DFT results

olivine-type Al<sub>2</sub>BeO<sub>4</sub> was studied in r2SCAN0 (remark: of the electrons alone, at long wavelengths), where its refractive index equals 1.69 and its optical anisotropy Δn equals 0.00467. Experiment gives Al2BeO4 (Pnma) a refractive index of 1.748 (chrysoberyl, natural mineral) and a size of the birefringence of 0.009 (chrysoberyl, single crystal, at 589 nm).
rock-salt PbTe [Fm-3m] was studied in r2SCAN+D3 (remark: of the electrons alone, at long wavelengths), where its refractive index equals 4.84 and its optical anisotropy Δn equals 0.000. Measurements on PbTe (Fm-3m) find a refractive index of 5.48 (at 18520 nm).